Calculated properties

Ca-Pd-Ga compound Ca2PdGa3 (P6_3/mmc, No. 194) / r2SCAN meta-GGA / states at the Fermi level 0.39 per eV per atom
Mg-Au-Sn compound Mg2Au6Sn (C2/m, No. 12) / r2SCAN meta-GGA (remark: elastically unstable) / elastic constant (C11) 160 GPa / elastic constant (C12) 74.9 GPa / elastic constant (C13) 101 GPa / elastic constant (C22) 157 GPa / elastic constant (C23) 84.1 GPa / elastic constant (C33) 136 GPa
thallium protactinium chloride (TlPaCl5) (C2/c, No. 15) / r2SCAN+rVV10 / nearest neighbours (Pa–Cl) 2.58 Å / nearest neighbours (Tl–Cl) 3.19 Å
NdCu4P2 (Pnnm) / r2SCAN meta-GGA / interband ε2 (0.5 eV) 35 / interband ε2 (0.75 eV) 37 / interband ε2 (1 eV) 30 / interband ε2 (1.25 eV) 23 / interband ε2 (1.5 eV) 21 / interband ε2 (2 eV) 19
AgAu6Bi (P4/mmm) / r2SCAN meta-GGA / energy of formation 0.0 eV/atom
strontium nickel palladium silicide (SrNiPdSi2) (I-4m2, No. 119) / r2SCAN meta-GGA (remark: metallic, and in good metals electrons carry most of the heat) / bulk over shear modulus 1.81 / longitudinal sound speed 5.23 km/s / transverse sound speed 2.95 km/s / mean sound speed 3.28 km/s / Debye temperature 376 K / minimum lattice thermal conductivity 0.92 W/(m K)
CaBiGaB2O7 (Cmm2, No. 35) / HSE06 hybrid DFT / calculated least direct gap 5.16 eV / calculated band gap with spin-orbit coupling 4.29 eV / calculated least direct gap with spin-orbit coupling 4.46 eV
Mg-Pd-Al compound Mg4PdAl (I422, No. 97) / r2SCAN meta-GGA / colour CIELAB (L*) 89 / colour CIELAB (a*) 1 / colour CIELAB (b*) 3 / colour CIELAB (C*) 3